Simulation summary

Li2VF6 [P42/mnm], neutral lithium-site vacancy, 36-atom host supercell; r2SCAN; net μ_spin per cell: 3 μB; max. atomic spin moment ms: 0.834 μB